Within HSE06 on r²SCAN geometries, an O atom (bonded to 1 In and 2 Ga; 2.84 Å from the defect) at interstitial H (charge -1; as H on metal; nearest metals Ga at 1.8 Å, In at 2.0 Å, Ga at 2.8 Å, Ga at 3.0 Å and Ga at 3.2 Å) in amorphous 2:3:1 indium-gallium-zinc oxide (remark: such values missed their lab check; a learned potential made the glass; usually not the lowest form at this charge) is found to have an electric quadrupole coupling constant C_Q of the O-17 nucleus of 4.93 MHz.